Computed values

At the a collision-limit estimate on r2SCAN-D4//PBE0-D3(BJ) level, the gas-phase reaction AlCl2(NSi2H6) → AlCl2 + NSi2H6 (NSi2H6: disilylamido) (remark: not checked against measurements) shows an upper bound on log10(k∞/s⁻¹) at 200 °C of -28.4, an upper bound on log10(k∞/s⁻¹) at 300 °C of -20.0 and an upper bound on log10(k∞/s⁻¹) at 400 °C of -14.2. At the a collision-limit estimate on CCSD(T)//PBE0-D3(BJ) level, the gas-phase reaction Rh(Me-amd)(C2H4)2 → Rh(C2H4)2 + Me-amd (Me-amd: N,N'-dimethylacetamidinato) (remark: not checked against measurements; the program warned about an electronic state) shows an upper bound on log10(k∞/s⁻¹) at 200 °C of -20.2, an upper bound on log10(k∞/s⁻¹) at 300 °C of -13.3 and an upper bound on log10(k∞/s⁻¹) at 400 °C of -8.4. According to a collision-limit estimate on r2SCAN-D4//PBE0-D3(BJ), the gas-phase reaction Ni(CO)3 → Ni(CO)2 + CO (remark: not checked against measurements) has an upper bound on log10(k∞/s⁻¹) at 200 °C of -0.6, an upper bound on log10(k∞/s⁻¹) at 300 °C of 2.7 and an upper bound on log10(k∞/s⁻¹) at 400 °C of 4.9. At the a collision-limit estimate on ωB97M-V//PBE0-D3(BJ) level, the gas-phase reaction Hf(OH)3 → Hf(OH)2 + OH (remark: not checked against measurements) shows an upper bound on log10(k∞/s⁻¹) at 200 °C of -39.7, an upper bound on log10(k∞/s⁻¹) at 300 °C of -30.0 and an upper bound on log10(k∞/s⁻¹) at 400 °C of -23.1. According to a collision-limit estimate on CCSD(T)//PBE0-D3(BJ), the gas-phase reaction AlMe2Br → AlMe2 + Br (remark: not checked against measurements) has an upper bound on log10(k∞/s⁻¹) at 200 °C of -32.6, an upper bound on log10(k∞/s⁻¹) at 300 °C of -24.1 and an upper bound on log10(k∞/s⁻¹) at 400 °C of -18.1. According to a collision-limit estimate on PBE0-D3(BJ), the gas-phase reaction [InH2(OH)]2 → 2 InH2(OH) (remark: not checked against measurements) has an upper bound on log10(k∞/s⁻¹) at 200 °C of -2.6, an upper bound on log10(k∞/s⁻¹) at 300 °C of 1.1 and an upper bound on log10(k∞/s⁻¹) at 400 °C of 3.7. According to a collision-limit estimate on ωB97M-V//PBE0-D3(BJ), the gas-phase reaction Mo(OH)4 → Mo(OH)3 + OH (remark: not checked against measurements) has an upper bound on log10(k∞/s⁻¹) at 200 °C of -21.1, an upper bound on log10(k∞/s⁻¹) at 300 °C of -14.3 and an upper bound on log10(k∞/s⁻¹) at 400 °C of -9.6. According to a collision-limit estimate on ωB97M(2)//PBE0-D3(BJ), the gas-phase reaction SiI(OMe)3 → Si(OMe)3 + I (remark: not checked against measurements) has an upper bound on log10(k∞/s⁻¹) at 200 °C of -21.5, an upper bound on log10(k∞/s⁻¹) at 300 °C of -14.8 and an upper bound on log10(k∞/s⁻¹) at 400 °C of -10.1. At the a collision-limit estimate on ωB97M-V//PBE0-D3(BJ) level, the gas-phase reaction NbOI3 → NbOI2 + I (remark: not checked against measurements; unsure, as CCSD(T) disagrees) shows an upper bound on log10(k∞/s⁻¹) at 200 °C of -12.0, an upper bound on log10(k∞/s⁻¹) at 300 °C of -6.9 and an upper bound on log10(k∞/s⁻¹) at 400 °C of -3.3. At the a collision-limit estimate on PBE0-D3(BJ) level, the gas-phase reaction WOCl4(NCMe) → WOCl4 + MeCN (NCMe: acetonitrile) (remark: not checked against measurements) shows an upper bound on log10(k∞/s⁻¹) at 200 °C of 10.1, an upper bound on log10(k∞/s⁻¹) at 300 °C of 11.2 and an upper bound on log10(k∞/s⁻¹) at 400 °C of 12.0. At the a collision-limit estimate on PBE0-D3(BJ) level, the gas-phase reaction GaH2(SiH3) → GaH(SiH3) + H (remark: not checked against measurements) shows an upper bound on log10(k∞/s⁻¹) at 200 °C of -18.2, an upper bound on log10(k∞/s⁻¹) at 300 °C of -12.1 and an upper bound on log10(k∞/s⁻¹) at 400 °C of -7.9. According to a collision-limit estimate on PBE0-D3(BJ), the gas-phase reaction [Ti(NH2)4]2 → 2 Ti(NH2)4 (remark: not checked against measurements) has an upper bound on log10(k∞/s⁻¹) at 200 °C of 10.6 and an upper bound on log10(k∞/s⁻¹) at 300 °C of 12.5. According to a collision-limit estimate on r2SCAN-D4//PBE0-D3(BJ), the gas-phase reaction GaCpMe2 → GaCpMe + Me (remark: not checked against measurements) has an upper bound on log10(k∞/s⁻¹) at 200 °C of -12.8, an upper bound on log10(k∞/s⁻¹) at 300 °C of -7.4 and an upper bound on log10(k∞/s⁻¹) at 400 °C of -3.5. At the a collision-limit estimate on PBE0-D3(BJ) level, the gas-phase reaction Ta(NEt)H3 → Ta(NEt)H2 + H (remark: not checked against measurements) shows an upper bound on log10(k∞/s⁻¹) at 200 °C of -18.9, an upper bound on log10(k∞/s⁻¹) at 300 °C of -12.7 and an upper bound on log10(k∞/s⁻¹) at 400 °C of -8.3. At the a collision-limit estimate on ωB97M(2)//PBE0-D3(BJ) level, the gas-phase reaction Ga(hmds)3 → Ga(hmds)2 + hmds (hmds: bis(trimethylsilyl)amido) (remark: not checked against measurements) shows an upper bound on log10(k∞/s⁻¹) at 200 °C of -19.6, an upper bound on log10(k∞/s⁻¹) at 300 °C of -11.9 and an upper bound on log10(k∞/s⁻¹) at 400 °C of -6.6. According to a collision-limit estimate on CCSD(T)//PBE0-D3(BJ), the gas-phase reaction BeCl2 → BeCl + Cl (remark: not checked against measurements) has an upper bound on log10(k∞/s⁻¹) at 200 °C of -42.4, an upper bound on log10(k∞/s⁻¹) at 300 °C of -32.1 and an upper bound on log10(k∞/s⁻¹) at 400 °C of -24.9. At the a collision-limit estimate on CCSD(T)//PBE0-D3(BJ) level, the gas-phase reaction RhF3 → RhF2 + F (remark: not checked against measurements; the program warned about an electronic state) shows an upper bound on log10(k∞/s⁻¹) at 200 °C of -7.0, an upper bound on log10(k∞/s⁻¹) at 300 °C of -3.0 and an upper bound on log10(k∞/s⁻¹) at 400 °C of -0.2. According to a collision-limit estimate on r2SCAN-D4//PBE0-D3(BJ), the gas-phase reaction Te(tBu)Cl → TeCl + tBu (remark: not checked against measurements; spin-orbit coupling is treated only roughly) has an upper bound on log10(k∞/s⁻¹) at 200 °C of -0.5, an upper bound on log10(k∞/s⁻¹) at 300 °C of 2.9 and an upper bound on log10(k∞/s⁻¹) at 400 °C of 5.2. At the a collision-limit estimate on r2SCAN-D4//PBE0-D3(BJ) level, the gas-phase reaction NiCp2 → NiCp + Cp (remark: not checked against measurements) shows an upper bound on log10(k∞/s⁻¹) at 200 °C of -20.6, an upper bound on log10(k∞/s⁻¹) at 300 °C of -13.5 and an upper bound on log10(k∞/s⁻¹) at 400 °C of -8.5. According to a collision-limit estimate on ωB97M-V//PBE0-D3(BJ), the gas-phase reaction Pt(C2H4)(CO)3 → Pt(CO)3 + C2H4 (remark: not checked against measurements; at the collision or kT/h limit) has an upper bound on log10(k∞/s⁻¹) at 200 °C of 13.0. At the a collision-limit estimate on CCSD(T)//PBE0-D3(BJ) level, the gas-phase reaction Zn(NMe2) → Zn + NMe2 (remark: not checked against measurements) shows an upper bound on log10(k∞/s⁻¹) at 200 °C of 10.2, an upper bound on log10(k∞/s⁻¹) at 300 °C of 11.1 and an upper bound on log10(k∞/s⁻¹) at 400 °C of 11.8. At the a collision-limit estimate on PBE0-D3(BJ) level, the gas-phase reaction GeMe3(hfac) → GeMe3 + hfac (hfac: hexafluoroacetylacetonato) (remark: not checked against measurements) shows an upper bound on log10(k∞/s⁻¹) at 200 °C of -19.3, an upper bound on log10(k∞/s⁻¹) at 300 °C of -12.4 and an upper bound on log10(k∞/s⁻¹) at 400 °C of -7.5. According to a collision-limit estimate on CCSD(T)//PBE0-D3(BJ), the gas-phase reaction Ti(CF3)(NMe2)3 → Ti(NMe2)3 + CF3 (remark: not checked against measurements) has an upper bound on log10(k∞/s⁻¹) at 200 °C of -15.7, an upper bound on log10(k∞/s⁻¹) at 300 °C of -9.6 and an upper bound on log10(k∞/s⁻¹) at 400 °C of -5.3. According to a collision-limit estimate on PBE0-D3(BJ), the gas-phase reaction CuCp(CNMe) → CuCp + CNMe (CNMe: methyl isocyanide) (remark: not checked against measurements) has an upper bound on log10(k∞/s⁻¹) at 200 °C of -7.5, an upper bound on log10(k∞/s⁻¹) at 300 °C of -3.2 and an upper bound on log10(k∞/s⁻¹) at 400 °C of -0.2.